Calculated properties

rhombohedral La2GaTe in R-3m by HSE06 => density of states within about 0.2 eV of the Fermi energy 0.426 states/eV per atom, avg. Fermi velocity vF 5.265 10⁵ m/s, VRH shear modulus G 24.62 GPa, VRH Young's modulus 63.90 GPa, ΔE relative to Cmcm 70.24 meV/atom, Poisson's ratio (Voigt–Reuss–Hill average) 0.298
ScAuTe2 in R-3m by LDA => density of states within about 0.2 eV of the Fermi energy 0.200 states/eV per atom, avg. Fermi velocity vF 3.904 10⁵ m/s
monoclinic PdCu4Ag2In2 in C2/m by LDA => density of states within about 0.2 eV of the Fermi energy 0.336 states/eV per atom
tetragonal Ni2TlSe2 in I4/mmm by AM05 => density of states within about 0.2 eV of the Fermi energy 0.977 states/eV per atom
orthorhombic Ir2NiCuAl6 in Amm2, external pressure of 10 GPa by BEEF-vdW => density of states within about 0.2 eV of the Fermi energy 0.317 states/eV per atom
orthorhombic VMnIrRh in Pmmm, under biaxial strain of +3% in the (001) plane by optB88-vdW (remark: doubtful) => density of states within about 0.2 eV of the Fermi energy 0.916 states/eV per atom, avg. Fermi velocity vF 3.991 10⁵ m/s, spin polarisation near the Fermi level -25.65 %, highest spin moment of any atom 2.285 Bohr magnetons
orthorhombic Ni5PdGe3 in Amm2 by LDA => density of states within about 0.2 eV of the Fermi energy 0.297 states/eV per atom
tetragonal ordered Ir2Mg0.5Zn0.5Al in I4/mmm by SCAN => density of states within about 0.2 eV of the Fermi energy 0.289 states/eV per atom
tetragonal KMnOSe in P4/nmm by r2SCAN+rVV10 (remark: not the ground state) => density of states within about 0.2 eV of the Fermi energy 0.471 states/eV per atom, spin polarisation near the Fermi level 98.44 %, highest spin moment of any atom 4.108 Bohr magnetons
tetragonal VMoNi8 in P4/m, -1.6% strain applied along the [100] axis by r2SCAN+SOC => density of states within about 0.2 eV of the Fermi energy 1.113 states/eV per atom
V6CrRu in Cmmm, at 20 GPa by HSE06 => density of states within about 0.2 eV of the Fermi energy 0.621 states/eV per atom
rhombohedral ordered Hf1.5Zr1.5N in R32, external pressure of 3 GPa by N12 => density of states within about 0.2 eV of the Fermi energy 0.748 states/eV per atom